With ωB97M-V/SMD//B3LYP-D4 with no outer waters, we obtain for aqueous [Cr(H3SiO4)(H2O)5]²⁺ (octahedral, quartet, ligand bound by 1 O, protonated at O ×3; ligand, in any protonation state: silicate) a HOMO energy level (E$_{HOMO}$) of -10.977 eV, a lowest unoccupied molecular orbital (LUMO) energy (state may be diffuse) of -0.032 eV, a ΔE$_{solv}$ (continuum model) of -933.8 kJ/mol and a dipole moment relative to the centre of mass of 16.01 D. Calculations on an O atom (neighbours Ga at 1.85 Å (which has 4 O), Zn at 1.86 Å (2 O), Ga at 1.87 Å (4 O); 3.16 Å from the defect) at an O vacancy (charge +1; the missing O was bonded to 2 Ga and 2 Zn; nearest metals Zn at 1.8 Å, Ga at 2.1 Å, Ga at 2.4 Å, Zn at 2.6 Å and Ga at 3.1 Å) in low-density a-InGaZnO$_4$ (ρ = 5.53 g/cm³) with DFT-r2SCAN (remark: not checked against measurements; a learned potential made the glass; this form is never the stable one in HSE06) yield an isotropic ¹⁷O hyperfine constant a$_{iso}$ of -71.0 MHz, a ¹⁷O hyperfine principal value (smallest in magnitude) of -52.0 MHz, an intermediate-magnitude principal value of the ¹⁷O hyperfine tensor of -52.0 MHz and a ¹⁷O hyperfine principal value (largest in magnitude) of -110 MHz. Calculations on gaseous CF3CH2 (name: 2,2,2-trifluoroethyl radical) with binary-encounter-Bethe (BEB) theory on Hartree-Fock orbitals with an ωB97M-V threshold (remark: not checked against measurements) yield an electron ionization (EI) cross-section peak energy of 111 eV. Calculations on the initial uptake of MoO2Cl2 after the inhibitor hexafluoroacetylacetone (enol) (100 Pa; a full layer wherever it stays) on bare Mo(110) versus amorphous Si$_3$N$_4$ with 4.3 NH$_2$ and 4.3 NH per nm² (precursor pressure at the surface 10 Pa) with transition-state theory on r²SCAN+rVV10 (no better than guessing on published processes) (remark: this method missed its lab check on sticking probabilities; first steps on ideal surfaces, not a film's selectivity; one patch of a glass that a learned potential made; the limits are for a further step that takes 1 s or no time; the slab has a lower form; this approach missed its lab check on selectivity; uptake on Mo(110) is rough; uptake on Si3N4 may be too high) yield a lower bound on log10 of the ratio of uptake rates, Mo(110) to Si$_3$N$_4$, at 250 °C of -1.4 and an upper bound of log_10(r_Mo(110)/r_Si$_3$N$_4$), r = uptake rate, at 250 °C of -0.3. With DFT-r2SCAN, we obtain for an As substitutional neighboring a N substitutional (As$_{\mathrm{Ge}}$–N$_{\mathrm{Ge}}$) in diamond-cubic germanium (Fd-3m, no. 227) (experimental lattice constants, q = 0) a Ge Bader charge averaged over 3 atoms located 2.6 Å from the center of the defect of 0.51 e, a Ge Bader charge averaged over 3 atoms located 3.4 Å from the center of the defect of 0.10 e, a Ge Bader charge averaged over 5 atoms located 3.9 Å from the center of the defect of -0.01 e and a Ge Bader charge averaged over 3 atoms located 4.7 Å from the center of the defect of -0.01 e. With r²SCAN on HSE06 geometries, we obtain for a Ta interstitial (Ta$_{\mathrm{i}}$) in diamond cubic elemental silicon (Fd-3m, no. 227) (charge 0, spin 1/2, about C3v symmetry, nucleus: Ta with 10 Si at 2.45 to 2.81 Å, part of the defect and with the most spin) (remark: transition-metal guests' couplings missed their lab check; sensitive to the k-mesh; rough, as it's sensitive to the k-mesh; the orbital term is left out, and may be large; the isotropic part lacks core polarization; in a test radical the isotropic part was over 25% off the all-electron value) a tantalum-181 axial hyperfine constant (A∥ − a)/2 of 12.1 MHz. Calculations on a single W adatom at a type-A step edge (square microfacet) of Ru(0001) with transition-state theory on RPBE with PBEsol's prefactor (remark: the same calculation in r2SCAN+rVV10 missed its lab check on barriers; the adatom is metastable, as it's lower once it enters or rearranges the surface; the prefactor is assumed, and may be tenfold off) yield a Γ$_{ex}$ per path for step descent at 25 °C of 1.3e+06 s⁻¹, a Γ$_{ex}$ per path for step descent at 100 °C of 2.3e+07 s⁻¹, a Γ$_{ex}$ per path for step descent at 250 °C of 6.3e+08 s⁻¹ and a Γ$_{ex}$ per path for step descent at 400 °C of 4e+09 s⁻¹. With scalar-relativistic r²SCAN, we obtain for the Na–Hg pair (neutral atoms, isolated) (for the lowest-energy unrestricted determinant found) an expectation value of the total spin-squared operator S² at r = 0.25 Å of 3.75, an expectation value of the total spin-squared operator S² at r = 0.3 Å of 3.75, an expectation value of the total spin-squared operator S² at r = 0.35 Å of 3.76, an expectation value of the total spin-squared operator S² at r = 0.4 Å of 3.76, an expectation value of the total spin-squared operator S² at r = 0.45 Å of 3.76 and an expectation value of the total spin-squared operator S² at r = 0.5 Å of 3.76. With r²SCAN + harmonic transition-state theory, we obtain for diffusion of interstitial H in Ti$_2$CN (I4$_1$/amd, no. 141) ((001) in-plane diffusion, the slowest direction, tunnelling not included) (remark: not checked against measurements; most of the impurity would be trapped at vacancies, so a measured diffusivity would be lower) a log₁₀ D (D in m²/s) at 100 °C of -13.0, a log₁₀ D (D in m²/s) at 400 °C of -10.2, a log₁₀ D (D in m²/s) at 800 °C of -8.9, an Arrhenius activation energy E$_a$ of diffusion at 400 °C of 0.46 eV and a common logarithm of the diffusion frequency factor D₀ in m²/s at 400 °C of -6.7. With DFT-r2SCAN, we obtain for an added Al atom in a-Na$_2$Si$_2$O$_5$ (Fermi level at the middle of the band gap) (remark: not checked against measurements; a learned potential made the glass) a preferred charge state of 3 e. With DFT-r2SCAN, we obtain for an O atom (bonded to 3 In and 1 Zn; 2.59 Å from the defect) at an O vacancy holding one H (charge +1; as H on metal; the missing O was bonded to 4 In and 1 Zn; nearest metals Zn at 1.9 Å, In at 2.4 Å, In at 2.6 Å, In at 2.8 Å and In at 2.8 Å) in amorphous indium zinc oxide with an atomic In:Zn ratio of 5:1 (remark: not checked against measurements; a learned potential made the glass; without the cell's charged background, about 0.2 eV higher per unit of positive charge; with the core hole its sign may differ) an O 1s binding energy shift in the initial-state approximation, relative to the O mean in the pristine film of 0.09 eV and a ΔE$_B$(O 1s, initial state) with respect to the same site in the defect-free cell of 0.43 eV. Calculations on an O atom (bonded to 3 In and 1 Ga at 1.91 to 2.51 Å) in amorphous mixed oxide of indium, gallium and zinc in the atomic proportions 2:1:1 (sample 2, generated by quenching, no defect introduced) with r²SCAN with semicore states (remark: such values missed their lab check; a learned potential made the glass) yield a ¹⁷O quadrupolar coupling constant C_Q of -2.64 MHz. With ωB97M(2)//PBE0-D3(BJ), we obtain for the gas-phase reaction IrF3 + NH3 → IrF2(NH2) + HF (remark: not checked against measurements; a ground state's spin is unsure) a ΔH(298 K) of reaction of -86.6 kJ/mol. Calculations on N on O's site in amorphous In-Ga-Zn oxide (In:Ga:Zn = 3:1:1) (at an O site originally bonded to Zn at 1.91 Å, Zn at 1.94 Å, In at 2.10 Å, Fermi level at the conduction band minimum, against ½N2 and ½O2) with DFT-HSE06 (remark: a learned potential made the glass; not checked against measurements, and a related check on crystals missed; a single hole may be bound too weakly; one site in one model; may include the glass's own relaxation) yield an E^f (q = 0) of 4.36 eV. Calculations on an Al adatom on free-standing bicrystalline graphene with a pentagon-heptagon tilt boundary, θ = 21.8° with r²SCAN+rVV10 (remark: this method missed its lab check) yield a binding energy at the most stable site, relative to the free atom (positive = bound) of 1.84 eV, a penetration transition-state energy vs. free atom of 3.39 eV, an energy of the Al atom at its global minimum site, bulk Al as reference of 1.90 eV, a formation energy of the pass-through transition state, referenced to bulk Al of 7.12 eV, an energy of the lowest-energy site referenced to the adatom on the pristine sheet of -0.76 eV and an energy at the top of the pass-through path measured from the adatom state on the pristine monolayer of 4.46 eV. Calculations on the reaction CH3CH2CH2CH2* → CH3CH2CH2CH* + H* on Ru/Si-terminated CsCl-type RuSi(110) with harmonic transition-state theory on r²SCAN+rVV10//rev-vdW-DF2 (remark: the same calculation in rev-vdW-DF2 missed its lab check on barriers) yield a 200 °C forward rate constant, log10(k/s⁻¹) of 6.1, a 300 °C forward rate constant, log10(k/s⁻¹) of 7.3, a 400 °C forward rate constant, log10(k/s⁻¹) of 8.1 and a log10 of the reverse rate constant in s⁻¹ at 300 °C, per site at unit coverages of 9.8. Calculations on the As–Sb pair (neutral atoms, isolated) (lowest electronic state found, head-on collision, vs. center-of-mass energy) with scalar-relativistic ωB97M-V (remark: not checked against measurements) yield a r$_{min}$ at 1000 eV of 0.661 Å and a r$_{min}$ at 3000 eV of 0.4683 Å. With PBEsol on r²SCAN+rVV10 geometries, we obtain for a Pca2_1 ZrO$_2$ (001) slab in vacuum (6 cation layers) (polar axis c, 1×2 cell, with 2 × (OH⁻ added on the positive face and H⁺ added on the negative face), doped with 2 N for O and 1 O vacancy per 53 Å² cell, dopants in the outermost cation layer at the polarization's positive face) (remark: not checked against measurements; includes a lasting rearrangement of the host; sensitive to the arrangement of H) a vacuum-level offset of the doped film minus that of the undoped film (positively polarized surface relative to negatively polarized surface) of 0.54 eV. With r²SCAN ΔSCF on r²SCAN+rVV10 geometries, we obtain for a Cl atom (in C3H7Cl2Si; bonded to Si; accepting an H bond from O) of reacted Si(nPr)Cl3 (split into C3H7Cl2Si (on Hf and O) and Cl (on Hf)) on hydroxylated monoclinic HfO2(-111), with 2.3 terminal OH and 2.3 bridging OH per nm² (coverage 0.76 per nm²) (remark: not checked against measurements; other products may be lower) a core-level Cl 2p3/2 binding-energy shift (relative to Cl bonded to Si in gaseous Si(nPr)Cl3) of -1.05 eV, an initial-state part of the Cl 2p3/2 shift (relative to Cl bonded to Si in gaseous Si(nPr)Cl3) of -0.02 eV and a final-state (screening) part of the Cl 2p3/2 shift (relative to Cl bonded to Si in gaseous Si(nPr)Cl3) of -1.03 eV. Calculations on HF$_2$⁻ attack on a SiH(GeH$_3$)F-GeH$_3$ cluster representing SiGe with Si–Ge bond rupture in aqueous medium (3 additional explicit water molecules, 1 M etchant, associative mechanism) with PBE0-D3(BJ)/SMD//B3LYP-D4 (remark: this method missed its lab check) yield a Gibbs free energy of association of the separated reactants into the reactant complex at 25 °C of 28.6 kJ/mol, a Gibbs free energy of the first intermediate (adduct) relative to the separated reactants at 25 °C of 21.8 kJ/mol, a ΔG(IM2) relative to isolated reactants (bond cleaved, new group on central atom, T = 25 °C) of 53.7 kJ/mol, a free energy of the third transition state (Si–F bond forming, hydrogen transfer) with respect to the isolated reactants at 25 °C of 55.2 kJ/mol, a G$_{rel}$ of intermediate 3 (bond cleaved, new substituent on the central atom, 25 °C, zero at isolated reactants) of 42.2 kJ/mol and a G(TS4) − G(separated reactants) at 25 °C (TS4 involving 2 H transfers) of 40.9 kJ/mol. With ωB97M-V//ωB97X-D3(BJ), we obtain for the gas-phase dissociative electron attachment e⁻ + RuF2(CO)4 → RuF(CO)4 + F⁻ (remark: not checked against measurements) a thermochemical threshold E$_{th}$(0 K) of 0.65 eV. Calculations on the aqueous cleavage of the Si-O bond of SiF2-O in the ring SiF2O(SiH2O) (a cluster model of strained SiO2) by water (+3 explicit H2O, pure H2O, associative) with ωB97M-V/SMD//B3LYP-D4 (remark: this method missed its lab check; no saddle was found, so a constrained structure stands in for it) yield an electronic energy of the Si–O bond-forming first transition state with respect to the separated reactants of -17.0 kJ/mol. With rev-vdW-DF2, we obtain for Pt2 adsorbed on single-layer 1T-SnS$_2$ (putative ground state, reactive adsorption included) (remark: the same calculation in r2SCAN+rVV10 missed its lab check; it reacts with the surface, and a lower structure may well be missing) an E$_b$ = [n E$_{adatom}$/slab − E$_{cluster}$/slab − (n − 1) E$_{slab}$]/n of 0.26 eV and a per-atom energy with the bulk metal as zero of 0.59 eV. Calculations on the gas-phase dissociation MoCl2(PMe3)2⁺ → MoCl2(PMe3) + PMe3⁺ with ωB97M-V//ωB97X-D3(BJ) (remark: not checked against measurements; a ground state's spin is unsure) yield a ΔE of dissociation at 0 K of 3.26 eV. With r²SCAN+rVV10//rev-vdW-DF2, we obtain for MoN(PF$_3$)$_2$(ad) → Mo(PF$_3$)$_2$(ad) + N(ad) on β-Mo$_2$N(001) (Mo/N-terminated) (remark: this method puts whole depositions too far uphill) a reaction energy with each species adsorbed separately of -0.36 eV. Calculations on O vacancy with added H near the amorphous HfO$_2$/amorphous InGaZn$_4$O$_7$ interface (a-InGaZn$_4$O$_7$ side of interface 1, d = 6.7 Å) with HISS (remark: one site in one model; shallow levels aren't counted; the passivant doesn't stay bonded at the defect; includes a wider rearrangement of the stack; its depth differs with its charge) yield a stable charge state at the a-InGaZn$_4$O$_7$ VBM of 3 e and a defect charge state with the Fermi level at the conduction band edge of amorphous InGaZn$_4$O$_7$ of 1 e. With binary-encounter-Bethe (BEB) theory on Hartree-Fock orbitals with an ωB97M-V threshold, we obtain for gaseous InH(NH2) (name: amidohydridoindium) (remark: not checked against measurements) a peak total electron-impact ionisation cross-section of 7.33 Å² and an electron ionization (EI) cross-section peak energy of 73 eV. With transition-state theory with Eckart tunneling on ωB97M-V//ωB97X-D3(BJ), we obtain for the gas-phase reaction HfCl4 + SiH(NH2)3 → HfHCl3 + SiCl(NH2)3 (second reactant: a molecular model of a hydride on nitride; surface modeled: silicon nitride) (remark: not checked against measurements; in ωB97M-V at 300 °C it's limited by the products' separation, so only an upper bound; the pair has a much lower bound form, so the molecule may stay on the site instead; another of the model's groups binds in the highest saddle, which may lie too low; a lower saddle may exist; overstated, as the saddle lies below the reactants; the pair may be trapped as a complex) a log10 of the bimolecular rate constant in cm³/(molecule·s) at 100 °C (high-pressure limit) of -19.7, a log10 of the bimolecular rate constant in cm³/(molecule·s) at 200 °C (high-pressure limit) of -17.4, a log10 of the bimolecular rate constant in cm³/(molecule·s) at 300 °C (high-pressure limit) of -15.9 and a log10 of the bimolecular rate constant in cm³/(molecule·s) at 400 °C (high-pressure limit) of -15.5. Calculations on a surface Si atom (bonded to Si and 2 Ge, and to O of the adsorbate; level with the adsorbate-free surface's top heavy atom) beside reacted acetylacetone (enol) (turned into C5H9O2 (with H from the slab, on Si)) on (2×1)-reconstructed Si$_{0.5}$Ge$_{0.5}$(100) with each dimer atom capped by a single H (coverage = 0.82/nm2) with r²SCAN on r²SCAN+rVV10 geometries (remark: one random arrangement of the alloy; other products may be lower) yield a ground-state Bader charge of Si of 1.06 e and a final-state Bader charge of Si, including the core-hole charge of 0.20 e. Calculations on the Co–Hf pair (neutral atoms, isolated) (lowest state found, positive when the dipole vector (− to +) points toward Hf) with scalar-relativistic r²SCAN yield an electric dipole moment at an internuclear distance of 1.3 Å of 0.59 D, an electric dipole moment at an internuclear distance of 1.4 Å of 0.75 D, an electric dipole moment at an internuclear distance of 1.5 Å of 0.98 D, an electric dipole moment at an internuclear distance of 1.6 Å of 1.23 D, an electric dipole moment at an internuclear distance of 1.8 Å of 1.62 D and an electric dipole moment at an internuclear distance of 2 Å of 1.77 D. Calculations on one Y atom on free-standing graphene with a divacancy whose 4 rim atoms are replaced by O (where it lands) with r²SCAN+rVV10 yield a q$_{Bader}$(Y) of 2.10 e, a m$_{Hirshfeld}$(Y) of 0.00 μ_B, a total spin magnetic moment of 0 μ_B, a shortest Y-O distance of 2.14 Å and a shortest Y-C distance of 2.39 Å. Calculations on aqueous [Sb(OH)(H2O)4]²⁺ (square pyramidal, singlet) with B3LYP-D4/C-PCM with 12 explicit outer waters yield a mean Sb–O(hydroxo) distance of 1.995 Å, a mean Sb–O(water) bond distance of 2.351 Å, a mean H-bond count with outer waters (solute as donor) of 9 and an average number of solute–outer water hydrogen bonds with the solute as acceptor of 4.